Computed values

monoclinic HfO2, defect pair of an interstitial N atom and an interstitial N atom (N_i–N_i) by hybrid DFT (HSE06) (remark: the host may rearrange around N_i–N_i(-4); N_i–N_i(-4) may not be converged; N_i(-3) can rearrange into a lower defect; the host may rearrange around N_i(-3); N_i can rearrange into a lower defect) -> binding energy (positive if they attract) (N_i(-3) + N_i(-1) → N_i–N_i(-4)) 1.10 eV
monoclinic ZrO2 in P2_1/c, defect pair of Ti at the Zr position and Ca at the Zr position (TiZr–CaZr) by hybrid DFT (HSE06) -> binding energy (positive if they attract) (Ca_Zr(-2) + Ti_Zr(0) → Ca_Zr–Ti_Zr(-2)) 0.35 eV, binding energy (positive if they attract) (Ca_Zr(-2) + Ti_Zr(-1) → Ca_Zr–Ti_Zr(-3)) -0.25 eV